Simulation summary

Q: What does r2SCAN give for FeGaGe (#69) (elements: Fe and Ge)?
A: The lowest E_f(Fe_Ge + Ge_Fe) is 1.98 eV.